DFT results

1. all-amorphous Al₂O₃-on-InGaZnO₄ stack, Al atom (bonded to 5 O at 1.74 to 1.98 Å; 2.2 Å from the defect's centre; 2.9 Å into the amorphous Al2O3 from the interface) at an O vacancy (charge +2; 5.1 Å into the amorphous Al2O3 from the interface) in a stack: r2SCAN ΔSCF on HSE06 geometries (remark: atoms' shifts narrowly missed their lab check; one small model of the interface; includes a wider rearrangement of the stack; the frozen core made Al's shifts 12% off in test molecules) core-level Al 2p binding-energy shift (relative to the mean line inside the amorphous Al2O3 without the defect) 1.11 eV
2. Al₂O₃/GaAs(001) stack (Ga-terminated substrate), Al atom (bonded to 4 O at 1.75 to 1.81 Å; 1.0 Å into the amorphous Al2O3 from the interface) in a stack: r2SCAN ΔSCF on HSE06 geometries (remark: atoms' shifts narrowly missed their lab check; one small model of the interface; the frozen core made Al's shifts 12% off in test molecules) core-level Al 2p binding-energy shift (relative to the mean line inside the amorphous Al2O3) -0.51 eV